Computed values

[LAK on r²SCAN geometries] amorphous In-Ga-Zn-O (In:Ga:Zn = 1:4:1), Ga atom (bonded to 6 O; 2.85 Å from the defect) at interstitial H (charge +1; as a hydroxyl; nearest metals Zn at 2.5 Å, Ga at 2.6 Å, In at 2.6 Å, Ga at 2.8 Å and Ga at 2.8 Å) (remark: such values missed their lab check; a learned potential made the glass; includes a lasting rearrangement of the glass): quadrupole interaction constant C_Q of the ⁷¹Ga nucleus = 16.6 MHz
[LAK with a full core hole on r²SCAN geometries] a-InGaO (In:Ga = 1:1), O atom (neighbours In at 2.09 Å (which has 5 O), In at 2.10 Å (6 O), In at 2.16 Å (5 O)), defect-free, melt-quenched sample 5, broadened by 1 eV, energy scale aligned to the experimental peak of ZnO (remark: such values missed their lab check; a learned potential made the glass): oxygen K-edge photoabsorption onset (defined by σ reaching 0.25 Mb) = 531.03 eV, center of gravity of the O K-edge absorption from 528 to 548 eV = 538.37 eV, O K-edge XAS peak position (1st of 4 peaks) = 532.2 eV, energy of the 2nd of 4 maxima in the oxygen K-edge X-ray absorption spectrum = 536.3 eV, hν at O K-edge XAS peak 3 of 4 = 538.6 eV, oxygen K-edge absorption peak energy (4th of 4 peaks) = 545.8 eV
[PBEsol] CuAl in #12, Cl at a vacancy of Cu near Cu on Al's site, single substitution at one Al site, Wyckoff 2d, lattice angle β = 125° (remark: not checked against measurements): formation energy relative to that of off-center Cl on Al's site, at the 2d Al site = -0.13 eV
[rev-vdW-DF2//r²SCAN+rVV10] Nb(110) with 0.8 F per nm² on its terrace, etch step *NbF4 + *F → NbF5(g) (the Nb is an adatom, and takes F from the terrace), 1.23 nm² cell (remark: not checked against measurements; a higher saddle may lie on the way): activation energy Ea = 0.73 eV
[HSE06] theta-aluminum oxide in #12, silicon–hydrogen complex (Si_Al–Hᵢ), charge +1, spin 1/2, on the Al site with 4 O at a mean 1.77 Å, about C1 symmetry, nucleus: H with 1 O at 1.41 Å, part of the defect and with the most spin (remark: this charge is never the stable one): ¹H Fermi contact coupling = 731 MHz, ¹H dipolar hyperfine coupling T (A∥ = a_iso + 2T) = 14.7 MHz, local spin population from Voronoi analysis = 0.470 electrons, s-orbital spin population in the atom's PAW sphere = 0.189 electrons, p contribution to the site's PAW-sphere spin magnetisation = 0.011 electrons
[RPBE] Ga diffusion along the coincidence interface between Ru (0001) and the Ti-terminated (111) face of TiN, 16:13 surface unit cells, twist angle 13.9°, in-plane strain in TiN of 0.3% and 0.3% (remark: the same calculation in r2SCAN missed its lab check; an idealized interface): Ga_Ru–V_Ru pair migration barrier along [2-1-10] = 2.01 eV, Ga_Ru–V_Ru pair migration barrier along [01-10] = 2.01 eV
[r²SCAN] a-GaZnO (Ga:Zn = 2:1), O atom (bonded to 3 Ga and 1 Zn; 2.63 Å from the defect) at an O vacancy holding one H (charge +1; as H on metal; the missing O was bonded to 3 Ga; nearest metals Ga at 1.7 Å, Ga at 2.1 Å, Ga at 3.0 Å, Ga at 3.0 Å and Zn at 3.1 Å) (remark: such values missed their lab check; a learned potential made the glass): C_Q (e²qQ/h) of ¹⁷O = -2.70 MHz, asymmetry parameter of the nuclear quadrupole interaction = 0.87
[PBEsol] Ag at the symmetric tilt GB in hcp Ru with boundary plane (20-21) and tilt axis [1-210], 1.39 solute atoms/nm² (remark: the same calculation in r2SCAN missed its lab check): lowest segregation energy E_seg,min with respect to the most stable solute site in bulk Ru (negative if bound) = -0.97 eV
[r²SCAN+rVV10] ZrO₂:Ce (Pca2₁, Ce on 12.5% of cation sites), epitaxially strained to the (001) plane of the polar phase at +2% biaxial strain, in its own lowest-energy orientation, single Zr₂₈Ce₄O₆₄ SQS: volume/cation = 35.64 Å^3, mean of the two in-plane normal stresses (positive in tension) = 5.7 GPa
[HSE06 on r²SCAN+rVV10 geometries] layered hexagonal (held flat) AlN with Sr on 12.5% of the cation sites and Zr on 12.5% of the cation sites, stress-free, one quasi-random Al36Sr6Zr6N48 cell (remark: this method missed its lab check): calculated band gap (counting any defect levels) = 2.88 eV
[r²SCAN+rVV10] polar orthorhombic (Pca21) ZrO2 with Y on 6.25% of the cation sites and H on 3.12% of the anion sites, stress-free, one quasi-random Zr30Y2O62H2 cell, single domain, axis 1 the long one and 3 along the polarization as counted from fluorite (remark: not checked against measurements): piezoelectric charge coefficient (d33) = -2.6 pm/V, piezoelectric charge coefficient (d31) = -1.9 pm/V, piezoelectric charge coefficient (d32) = -3.2 pm/V, piezoelectric charge coefficient (d15) = -2.4 pm/V, piezoelectric charge coefficient (d24) = 8.1 pm/V, d33,f piezo coefficient of a clamped thin film (c-axis direction) = -4.26 pm/V
[ωB97M-V//ωB97X-D3(BJ)] the gas-phase dissociation SbCl3(NMe3) → SbCl2(NMe3) + Cl (remark: not checked against measurements): dissociation energy at 0 K = 3.48 eV
[optB88-vdW on rev-vdW-DF2 geometries] clean (110) facet of RuAl, ordered monolayer of the thiol C12H23F3S (R-SH → RS* + ½ H2, R = 12,12,12-trifluorododecyl), surface density 3.19 molecules per nm², 2 in each cell (remark: not checked against measurements; r2SCAN+rVV10's magnetism here may be an artefact): ΔE_rxn per molecule (vs uncoated surface + gas, negative if favourable) = -3.40 eV
[RPBE on rescaled r²SCAN geometries] PtAl in #198, freestanding 0.73-nm-thick (100)-oriented thin film, 6 at. layers, each face Al/Pt-term. and cut 0.92 Å above next Al/Pt layer, ordered H(ads) on top face, 4.2 at./nm², T = 300 K, I ∥ higher-conductance in-plane <100> (remark: not checked against measurements): ballistic conductance per unit width at E − EF = -0.2 eV = 5.14 G₀/nm, ballistic conductance per unit width at E − EF = -0.1 eV = 4.41 G₀/nm, ballistic conductance per unit width at E − EF = +0.1 eV = 3.62 G₀/nm, ballistic conductance per unit width at E − EF = +0.2 eV = 3.42 G₀/nm
[rev-vdW-DF2] transition-state structure for F diffusing into TiSi(210) (Si/Ti termination), axes b < c < a, the most weakly bound atom of an adsorbed layer of 5.1 F atoms/nm² (5 per cell), with the others left on the surface, between its most stable site up to 2.15 Å deep and that 2.15 to 4.3 Å deep: height h of F above the top atoms of the bare surface = -2.15 Å, nearest-neighbor F–Ti distance = 1.97 Å, nearest-neighbor F–Si distance = 2.16 Å, distance between F and its nearest F neighbour in the adsorbed layer = 5.02 Å, Bader effective charge of F = -0.89 e
[PBEsol on r²SCAN+rVV10 geometries] polar Pca2_1 Hf₀.₅Zr₀.₅O₂(001) slab between the (110) faces of two tungsten electrodes shorted together, 8 cation planes thick, ordered alloy, bcc W strained to fit the film, single domain, polarization counted from cubic fluorite, with Ga in place of all the outermost cations and 1/2 O removed for each outermost cation at its top interface, polarized toward the top interface (remark: not checked against measurements; an interface reacted): out-of-plane electric field Ez inside the film (negative if antiparallel to P) = 1.8 MV/cm
[PBEsol ΔSCF on HSE06 geometries] 4H-SiC(1-100) with an overlayer of SiO₂, C atom (bonded to 1 H at 1.10 Å and 3 Si at 1.81 to 1.84 Å; bonded to the added H; 0.7 Å into the 4H-SiC from the interface) at interstitial H (charge -1; 1.7 Å into the 4H-SiC from the interface) in a stack (remark: atoms' shifts narrowly missed their lab check; one small model of the interface): C 1s binding energy shift with respect to the same atom without the defect = -2.31 eV, initial-state term of ΔEB(C 1s) relative to the same atom in the defect-free model = -2.29 eV, final-state relaxation contribution to the C 1s BE shift vs. the same atom with no defect = -0.02 eV
[RPBE//r²SCAN+rVV10] amorphous SiO2 with 2.1 OSiMe3 and 2.1 OH per nm², etch step (*O)3Si(OSi(CH3)3) + HF(g) + NH3(g) → (*O)2SiF(OSi(CH3)3) + *OH + NH3(g) (HF breaking the Si-O back bond, with NH3 as the proton's relay), at the Si that starts bonded to O at 1.59, O at 1.61, O at 1.65 and O at 1.65 Å, whose 1.61 Å bond breaks, 1.45 nm² cell (remark: r2SCAN+rVV10 missed its lab check on barriers; a better way to the gas may need less; one patch of a glass that a learned potential made; one site of one small amorphous model): overall energy barrier (largest increase from any state to a subsequent one, including desorption) = 1.02 eV
[r²SCAN] amorphous In-Ga-Zn-O (In:Ga:Zn = 2:3:1), O atom (bonded to 1 In and 2 Ga; 3.58 Å from the defect) at interstitial H (charge -1; as a hydroxyl; nearest metals Ga at 2.4 Å, Ga at 2.5 Å, In at 2.6 Å, Ga at 2.7 Å and In at 2.9 Å) (remark: not checked against measurements; a learned potential made the glass; it may ionize in a larger cell; metals trap two of the electrons, and in HSE06 such forms are almost never as stable as charge +1; without the cell's charged background, about 0.2 eV higher per unit of positive charge; with the core hole its sign may differ): O 1s binding energy shift in the initial-state approximation, relative to the O mean in the pristine film = -0.59 eV, initial-state oxygen 1s core-electron binding energy minus that of the same atom without the defect = -0.06 eV
[HISS] β-silicon nitride in #176, germanium–hydrogen complex (Ge_Si–Hᵢ), total magnetic moment 1 μB for q = 0 and 0 μB for q = -1 (remark: it has rearranged away from the named sites; one charge is never the lowest (negative U); such values missed their lab check): energy released on relaxing charge state 0 from the equilibrium geometry of charge state -1 to its own = 1.14 eV, Huang–Rhys factor S for relaxation in charge state 0 from the geometry of charge state -1 = 29, 1D effective phonon energy ħΩ, charge 0, 0/-1 CCD = 35 meV, energy released on relaxing charge state -1 from the equilibrium geometry of charge state 0 to its own = 1.28 eV, Huang–Rhys factor S for relaxation in charge state -1 from the geometry of charge state 0 = 32, 1D effective phonon energy ħΩ, charge -1, 0/-1 CCD = 35 meV
[HSE06] bilayer of a-HfO₂ on top of a-In₂O₃, Hf atom (bonded to 6 O at 1.96 to 2.33 Å; 2.3 Å from the defect's centre; 0.6 Å into the amorphous HfO2 from the interface) at an O vacancy (charge 0; 1.3 Å into the amorphous In2O3 from the interface) in a stack (remark: one small model of the interface): hafnium partial atomic charge (IAO scheme, ground state) = 1.49 e
[harmonic transition-state theory on RPBE//rev-vdW-DF2] reaction CH₂CH₂CO* + O* → CHCH₂CO* + OH* on the Ir(100) surface: log10 of the forward rate constant in s⁻¹ at 200 °C, per site at unit coverages = 2.1, log10 of the forward rate constant in s⁻¹ at 300 °C, per site at unit coverages = 3.9, log10 of the forward rate constant in s⁻¹ at 400 °C, per site at unit coverages = 5.2, log10 of the backward rate constant in site⁻¹ s⁻¹ at 300 °C and unit coverages = 0.5
[HSE06] α-quartz germania in #152, fluorine–hafnium complex (FO–HfGe), charge 0, spin 1/2, about C1 symmetry, nucleus: O with 2 Ge at 1.74 to 1.75 Å, 1.75 Å from the atom with the most spin (remark: this charge is never the stable one): p contribution to the site's PAW-sphere spin magnetisation = 0.067 electrons
[HSE06 on r²SCAN geometries] amorphous In-Ga-Zn-O (In:Ga:Zn = 4:1:1), O atom (bonded to 1 In and 3 Zn; 2.94 Å from the defect) at an O vacancy (charge +2; the missing O was bonded to 2 In and 1 Zn; nearest metals In at 2.3 Å, Zn at 2.4 Å, In at 2.6 Å, Zn at 2.9 Å and In at 3.1 Å) (remark: such values missed their lab check; a learned potential made the glass): C_Q (e²qQ/h) of ¹⁷O = -0.97 MHz